Computed values

formula	space group	system	functional	remark	result
tetragonal TaTi2LuO8	I-4m2, No. 119	-	PET-OMat-S+D3(BJ) (machine-learned potential)	-	bulk modulus 196 GPa
orthorhombic HgZn2Se3	I212121, No. 24	-	DFT-LDA	-	density of states within about 0.4 eV of the Fermi level 0.064 states/eV per atom
cubic TlRhTiMg	F-43m, No. 216	-	DFT-LDA	-	theoretical band gap 0.5 eV
scheelite-type barium tungsten oxide	-	(001) biaxial strain, ε = -3%	r2SCAN meta-GGA	-	volume 16 Å³ per atom
Rb2CuBi	Cmcm	-	r2SCAN+SOC	-	energy of formation -0.3 eV per atom
Cs3AgTe	P63/m	-1% uniaxial strain along [0001]	r2SCAN meta-GGA	-	energy relative to the unstrained cell 0.406 meV/atom; uniaxial stress, positive in tension -0.265 GPa
rhombohedral PtCr3Hf2	R-3m, No. 166	-	PET-OMat-S (machine-learned potential)	-	lowest optical phonon at the zone centre (negative if imaginary) 100.0 cm⁻¹
MgAg2GeO4	I-4	-	DFT (PBEsol)	doubtful: the gap is so narrow that the bands may be inverted	mean electron mass 0.23 electron masses
monoclinic Ge2SO3	Cm, No. 8	-	HSE06 hybrid DFT	-	theoretical band gap 2.0 eV
tetragonal Zn3Mg2Te5	I-4m2, No. 119	-0.75% uniaxial strain parallel to [110]	r2SCAN+D4	-	volume 30 Å³ per atom
KCoO2	P4/nmm	-	B3LYP	not the ground state	theoretical band gap 2.8 eV
orthorhombic Sn2F3Br	Cmcm, No. 63	-	r2SCAN meta-GGA	-	volume 22 Å³ per atom